## rutile TiO2 supercell (8 formula units) with 1 Gd substituting for Ti and 1 F for O, most stable ordering identified (P1), optimized at zero stress, undistorted rutile axes labeled so that a ≤ b
DFT (PBEsol) results
remark: the same calculation in r2SCAN+rVV10 missed its lab check; the cell is polar, so this may be a frozen ferroelectric's response; undoped rutile TiO2 comes out much too soft
soft TO mode frequency for E ∥ a: 208 cm-1
soft-mode frequency (E ∥ b): 208 cm-1
frequency of the soft mode polarized along c: 113 cm-1
fractional soft-mode contribution to ε_ion along a: 0.24
b-axis soft-mode contribution normalized to the b-axis ionic dielectric constant: 0.31
soft-mode fraction of the ionic dielectric tensor component ε_ion,cc: 0.13

## Ir (fcc)/ZrSi2 (C49) interface in the (111)/(001) orientation, stack order bottom → top, 17:4 coincidence-lattice match, strained by at most 1.6%, twist angle 11° between consecutive crystals' close-packed rows
DFT (r2SCAN) results
remark: this method missed its lab check; an idealized interface
interfacial work of adhesion, ZrSi2 overlayer on Ir: 3.76 J/m^2